r²SCAN gives VCr2Ge (space group Ama2) a stiffness matrix element C44 of 127 GPa, a stiffness matrix element C55 of 112 GPa and a stiffness matrix element C66 of 117 GPa. r²SCAN+rVV10 predicts that La4P3S (space group Cmmm) has a stiffness matrix element C44 of 34.8 GPa, a stiffness matrix element C55 of 78.7 GPa and a stiffness matrix element C66 of 34.3 GPa. r²SCAN gives La5Mg2 (space group C2/m) a stiffness matrix element C46 of 0.5 GPa. r²SCAN+rVV10 gives Ca2AuAs (space group Amm2) a stiffness matrix element C11 of 96.2 GPa, a stiffness matrix element C12 of 41.6 GPa, a stiffness matrix element C13 of 41.5 GPa, a stiffness matrix element C22 of 96.2 GPa, a stiffness matrix element C23 of 25.8 GPa and a stiffness matrix element C33 of 107 GPa. r²SCAN predicts that Ca3RuC4 (space group C2/m) has a stiffness matrix element C11 of 165 GPa, a stiffness matrix element C12 of 13.0 GPa, a stiffness matrix element C13 of 85.7 GPa, a stiffness matrix element C22 of 128 GPa, a stiffness matrix element C23 of 38.8 GPa and a stiffness matrix element C33 of 129 GPa. r²SCAN gives La2Fe9Al (space group Cmmm) a stiffness matrix element C44 of 60.0 GPa, a stiffness matrix element C55 of 61.5 GPa and a stiffness matrix element C66 of 34.1 GPa. r²SCAN+rVV10 gives Rb5Te3 (space group I4/m) a stiffness matrix element C16 of 0.3 GPa. r²SCAN predicts that IrAu3Zn4 (space group P4/mmm) has a stiffness matrix element C11 of 178 GPa, a stiffness matrix element C12 of 145 GPa, a stiffness matrix element C13 of 142 GPa, a stiffness matrix element C33 of 166 GPa, a stiffness matrix element C44 of 62.3 GPa and a stiffness matrix element C66 of 69.8 GPa. r²SCAN+U gives MnHP2O7 (space group P21/c) a stiffness matrix element C44 of 43.3 GPa, a stiffness matrix element C55 of 32.7 GPa, a stiffness matrix element C66 of 37.5 GPa, a stiffness matrix element C15 of -4.2 GPa, a stiffness matrix element C25 of 3.4 GPa and a stiffness matrix element C35 of -1.5 GPa. r²SCAN gives BaAuO2 (space group C2/m) a stiffness matrix element C46 of 9.8 GPa. r²SCAN gives La4Mg3Rh2 (space group P2/m) a stiffness matrix element C11 of 54.7 GPa, a stiffness matrix element C12 of 32.9 GPa, a stiffness matrix element C13 of 30.0 GPa, a stiffness matrix element C22 of 73.9 GPa, a stiffness matrix element C23 of 33.4 GPa and a stiffness matrix element C33 of 57.2 GPa. r²SCAN predicts that ScGeNbO6 (space group P42nm) has a stiffness matrix element C11 of 283 GPa, a stiffness matrix element C12 of 178 GPa, a stiffness matrix element C13 of 146 GPa, a stiffness matrix element C33 of 480 GPa, a stiffness matrix element C44 of 98.0 GPa and a stiffness matrix element C66 of 213 GPa. r²SCAN+rVV10 predicts that Ba(PF6)2 (space group P1) has a stiffness matrix element C24 of -1.6 GPa, a stiffness matrix element C25 of 3.9 GPa, a stiffness matrix element C26 of -0.1 GPa, a stiffness matrix element C34 of 0.8 GPa, a stiffness matrix element C35 of -1.4 GPa and a stiffness matrix element C36 of -0.9 GPa. r²SCAN predicts that ScCu4Al (space group F-43m) has a stiffness matrix element C11 of 204 GPa, a stiffness matrix element C12 of 101 GPa and a stiffness matrix element C44 of 79.8 GPa. r²SCAN predicts that low-temperature argyrodite Li6AsS5I has a stiffness matrix element C11 of 47.7 GPa, a stiffness matrix element C12 of 17.0 GPa, a stiffness matrix element C13 of 17.5 GPa, a stiffness matrix element C22 of 50.2 GPa, a stiffness matrix element C23 of 15.4 GPa and a stiffness matrix element C33 of 50.5 GPa. r²SCAN predicts that AgSbSiO5 (space group Pnna) has a stiffness matrix element C44 of 50.9 GPa, a stiffness matrix element C55 of 27.3 GPa and a stiffness matrix element C66 of 52.6 GPa. r²SCAN predicts that Sc5Hf3 (space group Pmm2) has a stiffness matrix element C44 of 43.5 GPa, a stiffness matrix element C55 of 38.9 GPa and a stiffness matrix element C66 of 43.6 GPa. r²SCAN+rVV10 predicts that La3IrBiO (space group P21/m) has a stiffness matrix element C46 of 2.8 GPa. r²SCAN+U gives Ba2Fe3HP6O22 (space group P-1) a stiffness matrix element C11 of 135 GPa, a stiffness matrix element C12 of 47.8 GPa, a stiffness matrix element C13 of 54.5 GPa, a stiffness matrix element C22 of 119 GPa, a stiffness matrix element C23 of 56.0 GPa and a stiffness matrix element C33 of 175 GPa. r²SCAN gives cotunnite-type ThO2 a stiffness matrix element C11 of 321 GPa, a stiffness matrix element C12 of 99.1 GPa, a stiffness matrix element C13 of 124 GPa, a stiffness matrix element C22 of 268 GPa, a stiffness matrix element C23 of 115 GPa and a stiffness matrix element C33 of 268 GPa. r²SCAN gives Zn3Ta2O8 (space group C2/c) a stiffness matrix element C44 of 61.8 GPa, a stiffness matrix element C55 of 55.3 GPa, a stiffness matrix element C66 of 54.8 GPa, a stiffness matrix element C15 of -9.1 GPa, a stiffness matrix element C25 of 8.2 GPa and a stiffness matrix element C35 of -20.1 GPa. r²SCAN predicts that Ag2In2Ga (space group C2/m) (remark: elastically unstable) has a stiffness matrix element C11 of 80.6 GPa, a stiffness matrix element C12 of 38.8 GPa, a stiffness matrix element C13 of 46.3 GPa, a stiffness matrix element C22 of 102 GPa, a stiffness matrix element C23 of 48.1 GPa and a stiffness matrix element C33 of 95.4 GPa. r²SCAN gives Ni5ZnGa2 (space group Cmmm) a stiffness matrix element C44 of 108 GPa, a stiffness matrix element C55 of 122 GPa and a stiffness matrix element C66 of 124 GPa. r²SCAN+rVV10 gives RbCdGeAs2 (space group P-1) a stiffness matrix element C45 of 4.5 GPa, a stiffness matrix element C46 of 3.6 GPa and a stiffness matrix element C56 of 1.2 GPa. r²SCAN predicts that SmPt2Si2 (space group P4/nmm) has a stiffness matrix element C11 of 250 GPa, a stiffness matrix element C12 of 89.8 GPa, a stiffness matrix element C13 of 141 GPa, a stiffness matrix element C33 of 247 GPa, a stiffness matrix element C44 of 75.1 GPa and a stiffness matrix element C66 of 19.1 GPa. r²SCAN predicts that Pr3UO6Cl3 (space group P63/m) has a stiffness matrix element C11 of 143 GPa, a stiffness matrix element C12 of 63.7 GPa, a stiffness matrix element C13 of 52.2 GPa, a stiffness matrix element C33 of 204 GPa and a stiffness matrix element C44 of 43.9 GPa. r²SCAN predicts that ordered Mg0.8Hg0.2S (space group R3m) has a stiffness matrix element C11 of 91.5 GPa, a stiffness matrix element C12 of 46.4 GPa, a stiffness matrix element C13 of 40.0 GPa, a stiffness matrix element C33 of 98.5 GPa, a stiffness matrix element C44 of 16.8 GPa and a stiffness matrix element C14 of -8.7 GPa. r²SCAN predicts that CaCoIr2Ga4 (space group R-3m) has a stiffness matrix element C11 of 236 GPa, a stiffness matrix element C12 of 109 GPa, a stiffness matrix element C13 of 50.7 GPa, a stiffness matrix element C33 of 116 GPa, a stiffness matrix element C44 of 46.6 GPa and a stiffness matrix element C14 of -29.5 GPa. r²SCAN gives Pd7Bi (space group Fm-3m) a stiffness matrix element C11 of 179 GPa, a stiffness matrix element C12 of 156 GPa and a stiffness matrix element C44 of 56.6 GPa. r²SCAN gives Sc3Cu2Zn9 (space group Immm) a stiffness matrix element C11 of 179 GPa, a stiffness matrix element C12 of 74.6 GPa, a stiffness matrix element C13 of 54.5 GPa, a stiffness matrix element C22 of 120 GPa, a stiffness matrix element C23 of 97.0 GPa and a stiffness matrix element C33 of 125 GPa. r²SCAN predicts that Sc3GeS2 (space group Immm) has a stiffness matrix element C11 of 173 GPa, a stiffness matrix element C12 of 33.9 GPa, a stiffness matrix element C13 of 71.9 GPa, a stiffness matrix element C22 of 226 GPa, a stiffness matrix element C23 of 31.5 GPa and a stiffness matrix element C33 of 173 GPa. r²SCAN gives Ti5Ga2As (space group Amm2) a stiffness matrix element C11 of 255 GPa, a stiffness matrix element C12 of 56.3 GPa, a stiffness matrix element C13 of 55.0 GPa, a stiffness matrix element C22 of 263 GPa, a stiffness matrix element C23 of 101 GPa and a stiffness matrix element C33 of 270 GPa.